Calculated properties

LaCrS3 [Pnma], (010) surface, 5.7 Å film
functional: PBEsol
net spin moment: 0.60 Bohr magnetons per atom